Q: What does HSE give for HfRu2Ga [P4/mmm]?
A: The lowest Γ-point phonon frequency excluding acoustic modes (imaginary reported as negative) is 122.2 1/cm.

Q: What does GGA-PBEsol give for Sn₃Ca₂O₈ [C2/m]?
A: The lowest Γ-point phonon frequency excluding acoustic modes (imaginary reported as negative) is 116.3 1/cm, the mean electronic dielectric constant ε_∞ is 3.758 and the direction-averaged n(0) is 1.938.

Task: estimate the r²SCAN result for L12 AgPt₃ [Pm3̄m] (biaxially strained by +2.4% in the (001) plane, cell otherwise fixed).
Answer: lowest Γ-point phonon frequency excluding acoustic modes (imaginary reported as negative) 100.5 1/cm

Q: What does CHGNet 0.3.0 (machine-learned potential) give for Ag₇Ir [Fm3̄m]?
A: The lowest Γ-point phonon frequency excluding acoustic modes (imaginary reported as negative) is 55.38 1/cm.

Q: What does HSE give for Al₄PtCuTa₄ [Amm2]?
A: The lowest Γ-point phonon frequency excluding acoustic modes (imaginary reported as negative) is 85.11 1/cm.

Task: estimate the r²SCAN result for In3AlNAs3 [Cm] (on the lattice of In3AlNP3).
Answer: lowest Γ-point phonon frequency excluding acoustic modes (imaginary reported as negative) 29.43 1/cm

Q: What does r²SCAN give for Ta2Si [P-3m1] (-1% biaxial strain in the (10-10) plane)?
A: The lowest Γ-point phonon frequency excluding acoustic modes (imaginary reported as negative) is 119.7 1/cm.

Task: estimate the GGA-PBEsol result for Pd₂Ta₃ [I4/mmm] (under biaxial strain of -2% in the (001) plane).
Answer: lowest Γ-point phonon frequency excluding acoustic modes (imaginary reported as negative) 104.9 1/cm